First-principles data

According to PBE0@PBE, a freestanding sheet of BiSbTe3 in P2/m, No. 10 (1 monolayer) has a calculated energy gap of 1.79 eV. According to HSEsol, the (010) TiSiN2O surface in Cc, No. 9 (d_slab = 8.7 Å) has a calculated energy gap of 3.01 eV. According to PBE, Na3SI in Pm-3m, No. 221 has a calculated energy gap of 2.49 eV. Measurements on bulk Ta2O5 (phase not stated) find a band gap of 4.0 eV (approximate). According to PBE, a (010)-oriented surface of Ta2O5 (tantalum oxide) in Pmmn, No. 59 (d_slab = 19.7 Å) has a calculated energy gap of 1.07 eV. In the lab, bulk SiC (3C, zincblende, F-43m) shows a band gap of 2.4 eV (298 K). According to PBE, the (110) zinc-blende SiC surface (H-passivated thin film, t = 15.4 Å) has a calculated energy gap of 1.68 eV. According to r²SCAN, SnSi3 (tin silicide) in Pmn21, No. 31 has a calculated energy gap of 0.39 eV. At the HSE06@PBE level, a (11-20)-oriented surface of Li2TaNbO6 (lithium tantalum niobium oxide) in R-3, No. 148 (d_slab = 7.8 Å) (remark: doubtful: the cell's symmetry or starting geometry may have kept it from a lower structure) shows a calculated energy gap of 4.60 eV. Experiment gives bulk AlAs (F-43m) a band gap of 2.15 eV (300 K). According to r2SCAN+D4, the (10-10) WZ AlAs surface (d_slab = 10.4 Å) has a calculated energy gap of 1.89 eV. In experiments on bulk Si (cubic, Fd-3m), the band gap is 1.11 eV. At the HSE06 level, the (11-20) R8 Si surface in R-3, No. 148 (H-passivated thin film, t = 11.7 Å) shows a calculated energy gap of 1.16 eV. In experiments on HfS3 (P21/m), the optical gap is 2.8 eV (ZrSe3 type, optical absorption). At the LDA level, HfS3 (hafnium sulfide) in P21/m, No. 11 shows a calculated energy gap of 0.85 eV. At the r²SCAN level, the (100) intermetallic Pd3Ag surface in I4/mmm, No. 139 (d_slab = 7.8 Å) shows a calculated energy gap of 0.00 eV. At the HSE06 level, a sheet of InSbTe2Se shows a calculated energy gap of 0.99 eV. At the PBE0@PBE level, the (0001) intermetallic CaMg2Bi2 surface in P-3m1, No. 164 (d_slab = 22.8 Å) shows a calculated energy gap of 1.79 eV. In the lab, Ga0.75Al0.25As (alloy, F-43m) shows a band gap of 1.81 eV (film, 300 K, direct, reflectivity). At the PBEsol level, the (010) surface of AlGa3As4 in Cm (7.9 Å film) shows a calculated energy gap of 1.47 eV. At the PBEsol level, the (110) Li2GaPTe surface in P4/mmm, No. 123 (d_slab = 7.7 Å) shows a calculated energy gap of 0.00 eV. At the PBEsol level, a (110) thin film of ThSiO4 (roughly 13 angstroms thick) shows a calculated energy gap of 4.30 eV. At the PBEsol level, a (010) thin film of CoPtSi2 (cobalt platinum silicide) (thickness ≈ 12 Å, indices referred to the ordered cell) shows a calculated energy gap of 0.00 eV. At the LDA level, SnF4 in I4/mmm shows a calculated energy gap of 3.11 eV. At the PBEsol+D3(BJ) level, the (11-20) InGaPAs surface in R3m, No. 160 (d_slab = 8.3 Å) shows a calculated energy gap of 1.27 eV. At the RPBE level, Zr3CN2 in P-3m1, No. 164 shows a calculated energy gap of 0.00 eV. In experiments on ScP (Fm-3m), the band gap is 1.1 eV (p to d gap). At the PBE level, ScP (scandium phosphide) in P63/mmc, No. 194 shows a calculated energy gap of 0.00 eV. At the PBE level, the (100) surface of Cs2ZrPAs in Immm (10.4 Å film) shows a calculated energy gap of 0.00 eV. According to PBEsol, the (010) surface of Fe5CoNi2 in Cmm2 (3.8 Å film) has a calculated energy gap of 0.00 eV. According to LDA, TiWGe2Si2 in C2, No. 5 has a calculated energy gap of 0.00 eV.